Computed values

formula & symmetry & theory & remark & energy of mixing from SnSb and YSb in the Fm-3m structure [meV/atom] \\
\hline
YSn3Sb4 & Pm-3m & PET-OMAD-S (machine-learned potential) & doubtful: the cell and its end members may not have kept one structure & 84.39 \\